transition-state theory on rev-vdW-DF2//r2SCAN+rVV10 predicts that the reaction Ru(tmm)(CO)3 → Ru(tmm)(CO)2* + CO (Ru(tmm)(CO)3 = tricarbonyl(trimethylenemethane)ruthenium) at a full inhibitor layer of benzoic acid (bound by PhCOOH + NH2* → C7H5O2* + NH3; 4.3 per nm²) on amorphous Si3N4, surface groups: 4.3 NH2/nm² + 4.3 NH/nm² (1.16 nm² surface unit cell, gas-phase pressure of 10 Pa) (remark: not checked against measurements; from a constrained structure, not a true saddle; its edge-sharing tetrahedra may be unusually reactive; one patch of a glass that a learned potential made; the final products' energy is unknown; the slab has a lower form; with estimated vibrations) has a log10 of net reaction events per site per second at 150 °C, disregarding competing reactions of -58.5, a log10 of net reaction events per site per second at 250 °C, disregarding competing reactions of -47.4 and a log10 of net reaction events per site per second at 350 °C, disregarding competing reactions of -39.8.
transition-state theory on r2SCAN+rVV10 predicts that the reaction TiCl4 → TiCl3* + Cl* at a full inhibitor layer of aniline (bound by aniline → C6H6N* + ½ H2; 1.9 per nm²), less one molecule per cell, on clean Ru(0001) (1.57 nm² surface unit cell, gas-phase pressure of 10 Pa) (remark: not checked against measurements; from a constrained structure, not a true saddle; other bonds change too; the product can fall back, so it assumes a further step that takes 1 s; with estimated vibrations) has a log10 of net reaction events per site per second at 150 °C, disregarding competing reactions of 3.1, a log10 of net reaction events per site per second at 250 °C, disregarding competing reactions of 2.7 and a log10 of net reaction events per site per second at 350 °C, disregarding competing reactions of 2.4.
transition-state theory on r2SCAN+rVV10 predicts that the reaction O-H* + Ru(EtCp)2 → O-Ru(EtCp)* + EtCpH (Ru(EtCp)2 = bis(ethylcyclopentadienyl)ruthenium) at a full inhibitor layer of 2,2,6,6-tetramethyl-3,5-heptanedione (enol) (bound by Hthd + OH* → C11H19O2* + H2O; 1.4 per nm²) on amorphous SiO2 with 4.1 OH per nm² (1.45 nm² cell, gas at 10 Pa) (remark: not checked against measurements; one patch of a glass that a learned potential made; the reference layer relaxed to a lower form; the slab has a lower form; with estimated vibrations) has a log10 of net reaction events per site per second at 150 °C, disregarding competing reactions of -34.6, a log10 of net reaction events per site per second at 250 °C, disregarding competing reactions of -27.8 and a log10 of net reaction events per site per second at 350 °C, disregarding competing reactions of -23.4.
transition-state theory on HSE06-D3(BJ)//r2SCAN+rVV10 gives the reaction O-[C4H12NSi]* + HfCl4 → O-HfCl3* + [C4H12NSi]Cl at a full inhibitor layer of bis(dimethylamino)dimethylsilane (bound by SiMe2(NMe2)2 + H* → SiC4H12N* + C2H7N; 3.1 per nm²), less one molecule per cell, on amorphous Ta2O5 film surface with an areal OH density of 4.7/nm² (1.27 nm² surface unit cell, gas-phase pressure of 10 Pa) (remark: not checked against measurements; one patch of a glass that a learned potential made; other bonds change too; the slab has a lower form; with estimated vibrations) a log10 of net reaction events per site per second at 150 °C, disregarding competing reactions of -9.7, a log10 of net reaction events per site per second at 250 °C, disregarding competing reactions of -8.0 and a log10 of net reaction events per site per second at 350 °C, disregarding competing reactions of -6.9.
transition-state theory on r2SCAN+rVV10 gives the reaction O-H* + Mo(PhEt)2 → O-Mo(PhEt)(PhEt·H)* (Mo(PhEt)2 = bis(ethylbenzene)molybdenum) at a full inhibitor layer of (dimethylamino)trimethylsilane (bound by SiMe3(NMe2) + H* → SiC3H9* + C2H7N; 2.7 per nm²), less one molecule per cell, on amorphous Al2O3 film surface with an areal OH density of 7.2/nm² (1.11 nm² surface unit cell, gas-phase pressure of 10 Pa) (remark: not checked against measurements; crowded by its periodic images; one patch of a glass that a learned potential made; the product can fall back, so it assumes a further step that takes 1 s; the slab has a lower form; with estimated vibrations) a log10 of net reaction events per site per second at 150 °C, disregarding competing reactions of -20.2, a log10 of net reaction events per site per second at 250 °C, disregarding competing reactions of -19.4 and a log10 of net reaction events per site per second at 350 °C, disregarding competing reactions of -18.9.
transition-state theory on r2SCAN+rVV10 predicts that the reaction C5HF6O2* + H2 → Hhfac + H* at a full inhibitor layer of hexafluoroacetylacetone (enol) (bound by Hhfac → C5HO2F6* + ½ H2; 2.0 per nm²) on clean W(110) (1.48 nm² surface unit cell, gas-phase pressure of 10 Pa) (remark: this method missed its lab check on layers' densities and losses; the adsorbed molecule has a nearly broken bond) has a log10 of net reaction events per site per second at 150 °C, disregarding competing reactions of -42.5, a log10 of net reaction events per site per second at 250 °C, disregarding competing reactions of -30.6, a log10 of net reaction events per site per second at 350 °C, disregarding competing reactions of -22.5 and a log10 of net reaction events per site per second at 450 °C, disregarding competing reactions of -16.9.
transition-state theory on optB88-vdW//r2SCAN+rVV10 gives the reaction Mo(C6H6)2 → C12H11Mo* + H* (by C-H scission) on clean Mo(110) (1.12 nm² surface unit cell, gas-phase pressure of 10 Pa) (remark: r2SCAN+rVV10 missed its lab check on sticking probabilities; a structure isn't fully relaxed; assumes that the H is carried off; crowded by its periodic images; the adsorbed molecule has a nearly broken bond) a log10 of net reaction events per site per second at 150 °C, disregarding competing reactions of 1.0, a log10 of net reaction events per site per second at 250 °C, disregarding competing reactions of 3.3, a log10 of net reaction events per site per second at 350 °C, disregarding competing reactions of 4.1 and a log10 of net reaction events per site per second at 450 °C, disregarding competing reactions of 4.1.
transition-state theory on optB88-vdW//r2SCAN+rVV10 gives the reaction [C4H9O3P]H* + Ru(EtCp)(dmpd) → [C4H9O3P]Ru(EtCp)* + Hdmpd (Ru(EtCp)(dmpd) = (2,4-dimethylpentadienyl)(ethylcyclopentadienyl)ruthenium) at a full inhibitor layer of butylphosphonic acid (bound by BuPO3H2 → PC4H10O3* + ½ H2; 5.6 per nm²) on bare TiN(100) slab (1.78 nm² surface unit cell, gas-phase pressure of 10 Pa) (remark: not checked against measurements; from a constrained structure, not a true saddle; its electronic state is in doubt; the final products' energy is unknown; with estimated vibrations) a log10 of net reaction events per site per second at 150 °C, disregarding competing reactions of -98.8, a log10 of net reaction events per site per second at 250 °C, disregarding competing reactions of -80.2 and a log10 of net reaction events per site per second at 350 °C, disregarding competing reactions of -67.5.
transition-state theory on HSE06-D3(BJ)//r2SCAN+rVV10 gives the reaction Hf(NEtMe)4 → HfC12H32N4(H)* (in which the surface's O-H bond parts, with what it took from the surface in brackets; Hf(NEtMe)4 = tetrakis(ethylmethylamido)hafnium) at a full inhibitor layer of butanethiol (bound by BuSH + OH* → C4H9S* + H2O; 3.3 per nm²) on amorphous HfO2 film surface with an areal OH density of 6.7/nm² (1.19 nm² surface unit cell, gas-phase pressure of 10 Pa) (remark: not checked against measurements; from a constrained structure, not a true saddle; one patch of a glass that a learned potential made; the product can fall back, so it assumes a further step that takes 1 s; the top may be a constrained point on the way into the layer; with estimated vibrations) a log10 of net reaction events per site per second at 150 °C, disregarding competing reactions of -4.5, a log10 of net reaction events per site per second at 250 °C, disregarding competing reactions of -6.9 and a log10 of net reaction events per site per second at 350 °C, disregarding competing reactions of -9.1.
transition-state theory on rev-vdW-DF2//r2SCAN+rVV10 gives the reaction MoO2Cl2 → MoO2Cl* + Cl* on amorphous InGaZnO4 film surface with an areal OH density of 6.9/nm² (1.16 nm² surface unit cell, gas-phase pressure of 10 Pa) (remark: this method missed its lab check on sticking probabilities; no saddle was found; one patch of a glass that a learned potential made; the adsorbed molecule has a nearly broken bond; the product can fall back, so it assumes a further step that takes 1 s; the slab has a lower form) a log10 of net reaction events per site per second at 150 °C, disregarding competing reactions of 4.3, a log10 of net reaction events per site per second at 250 °C, disregarding competing reactions of 4.1, a log10 of net reaction events per site per second at 350 °C, disregarding competing reactions of 1.7 and a log10 of net reaction events per site per second at 450 °C, disregarding competing reactions of -0.3.
transition-state theory on optB88-vdW//r2SCAN+rVV10 gives the reaction Hf(NEtMe)4 → C12H31HfN4* + H* (by C-H scission; Hf(NEtMe)4 = tetrakis(ethylmethylamido)hafnium) at a full inhibitor layer of 3-hexyne (bound by hexyne → C6H9* + ½ H2; 2.7 per nm²), less one molecule per cell, on clean Cu(111) (1.48 nm² surface unit cell, gas-phase pressure of 10 Pa) (remark: not checked against measurements; a product has no bond to the surface, and might desorb; assumes that the H is carried off; the inhibitors move aside, over an unknown barrier; with estimated vibrations) a log10 of net reaction events per site per second at 150 °C, disregarding competing reactions of -3.7, a log10 of net reaction events per site per second at 250 °C, disregarding competing reactions of -3.8 and a log10 of net reaction events per site per second at 350 °C, disregarding competing reactions of -3.9.
transition-state theory on rev-vdW-DF2//r2SCAN+rVV10 gives the reaction Zr(NMe2)4 → C8H23N4Zr* + H* (by C-H scission; Zr(NMe2)4 = tetrakis(dimethylamido)zirconium) on clean Co(0001) (0.84 nm² surface unit cell, gas-phase pressure of 10 Pa) (remark: this method missed its lab check on sticking probabilities; assumes that the H is carried off; crowded by its periodic images; with estimated vibrations) a log10 of net reaction events per site per second at 150 °C, disregarding competing reactions of 4.2, a log10 of net reaction events per site per second at 250 °C, disregarding competing reactions of 4.1, a log10 of net reaction events per site per second at 350 °C, disregarding competing reactions of 4.1 and a log10 of net reaction events per site per second at 450 °C, disregarding competing reactions of 4.1.